crystal; symmetry; method; remark; ferromagnetic stabilization energy at fixed geometry [meV per magnetic atom]; shift in FM stabilisation energy relative to antiparallel order for each 1% of volume expansion [meV per magnetic atom]; FM/AFM ratio of local magnetic moment magnitudes; relative volume difference between parallel and antiparallel spin alignments (parallel minus antiparallel) [%]
Cs2Se3V; Cmcm; r²SCAN; -; -0.1; 0.00; 1.00; 0.00
CrRb2Se3; Cmcm; r²SCAN; -; 17.0; -0.31; 1.00; -0.12
Al2Fe15Nd2; R-3m; r²SCAN; 4f moments left out; 111.0; 0.71; 1.04; 0.53
AlCoFe2; Immm; r²SCAN; -; 110.4; -1.48; 0.98; -0.92